Simulation summary

1. alpha-quartz SiO$_{2}$ (P3$_{2}$21), pair made of C at the Si position and S at the O position, net charge 0 e: r2SCAN meta-GGA O Bader charge averaged over 2 atoms located 3.3 Å from the center of the defect -1.61 e, q$_{Bader}$(Si) for one atom 3.3 Å from the defect center 3.23 e, O Bader charge averaged over 2 atoms located 3.6 Å from the center of the defect -1.62 e, q$_{Bader}$(O) for one atom 3.7 Å from the defect center -1.62 e, q$_{Bader}$(O) for one atom 3.9 Å from the defect center -1.62 e, q$_{Bader}$(O) for one atom 4.0 Å from the defect center -1.61 e
2. the gas-phase dissociative electron attachment e⁻ + V(OiPr)2 → V(OiPr)⁻ + OiPr: B2GP-PLYP-D3(BJ)//ωB97X-D3(BJ) (remark: not checked against measurements) thermochemical reaction threshold ΔE(0 K) 4.31 eV
3. splitting of surface-bound PH into adsorbed hydrogen and phosphorus atoms on Mo(110): rev-vdW-DF2 d$_{TS}$(P-H), breaking bond 1.78 angstrom, imaginary frequency of the transition state (magnitude, rigid slab) 220 cm-1, net adsorbate charge at the transition state from Bader analysis -0.74 e, ZPE correction to E$_{a}$,fwd -0.08 eV
4. gaseous WClBr, name: bromochlorotungsten: ωB97M-V//ωB97X-D3(BJ) (remark: a ground state's spin is unsure) electronic energy of the S = 1 state relative to the S = 2 state 0.11 eV